Ca1 Co1 Fe1 O4 (space group Pmmn) | r2SCAN meta-GGA | largest on-site spin moment: 4.080 μB
Cr1 Cu1 O1 S1 (space group Pm), [010]–[100] shear strain: +1.2% | DFT (PBEsol) | largest on-site spin moment: 2.709 μB | energy relative to the unstrained structure: 0.318 meV/atom | shear stress σ$_s$: 0.671 GPa
BaCuF4 (space group Cmc21), +1.5% biaxial strain in the (001) plane | rSCAN | largest on-site spin moment: 0.778 μB
Co1 F5 Tl2 (space group Cmcm) | PBE+U | largest on-site spin moment: 3.220 μB